Simulation summary

When N(CH3)3 on the Al-terminated (110) surface of D0₂₃ ZrAl3 is calculated with detailed balance with unit sticking on optB88-vdW//rev-vdW-DF2 (remark: the same calculation in rev-vdW-DF2 missed its lab check on binding energies), the log10 k_des(200 °C) in s⁻¹ is 4.9, the log10 k_des(300 °C) in s⁻¹ is 6.9 and the log10 k_des(400 °C) in s⁻¹ is 8.2.
When Ni(iPr-amd)2 adsorbed on Ni/Si-terminated NiSi(010) (axes b < a < c) (iPr-amd: N,N'-diisopropylacetamidinate) is calculated with detailed balance with unit sticking on r2SCAN+rVV10//rev-vdW-DF2 (remark: the same calculation in rev-vdW-DF2 missed its lab check on binding energies; the surface itself rearranges), the log10 k_des(200 °C) in s⁻¹ is -21.3, the log10 k_des(300 °C) in s⁻¹ is -13.7 and the log10 k_des(400 °C) in s⁻¹ is -8.5.
When AlCp adsorbed on Al-terminated NiAl(100) is calculated with detailed balance with unit sticking on rev-vdW-DF2 (remark: this method missed its lab check on binding energies; an adsorbate's ring lies on the surface, and has nearly left its metal), the log10 k_des(200 °C) in s⁻¹ is -9.3, the log10 k_des(300 °C) in s⁻¹ is -4.5 and the log10 k_des(400 °C) in s⁻¹ is -1.2.
We ran detailed balance with unit sticking on optB88-vdW//rev-vdW-DF2 on AlH2(acac) adsorbed on Al/Cu-terminated η2-CuAl(001) (axes b < c < a) (acac: acetylacetonate) (remark: the same calculation in rev-vdW-DF2 missed its lab check on binding energies) and found that its log10 k_des(200 °C) in s⁻¹ is -10.5, its log10 k_des(300 °C) in s⁻¹ is -5.1 and its log10 k_des(400 °C) in s⁻¹ is -1.4.